Computed values

At the DFT (r2SCAN) level, the (110) surface of zinc-blende SiGe (space group F-43m) (9.8 Å film, hydrogen-capped) shows a slab thickness between the outermost non-H nuclei of 7.787 Å and a closest contact distance among atoms other than hydrogen of 2.383 Å.
At the DFT-PBEsol level, the (0 0 1) face of Ge (space group Cmcm) (13.2 Å thick hydrogen-passivated film) shows a slab thickness between the outermost non-H nuclei of 10.70 Å and a closest contact distance among atoms other than hydrogen of 2.443 Å.
At the DFT-PBEsol level, the (1 1 0) face of diamond cubic Si (space group Fd-3m) (3.8 Å thick hydrogen-passivated film) shows a slab thickness between the outermost non-H nuclei of 1.893 Å and a closest contact distance among atoms other than hydrogen of 2.342 Å.